First-principles data

Crystal, Symmetry, System, Theory, Theoretical Kane energy EP of the lowest direct interband transition [eV]
monoclinic Ca₂MgGaN₃, Cm, "gap: HSE06, wavelength: 589, thickness: 500", r2SCAN meta-GGA, 2.01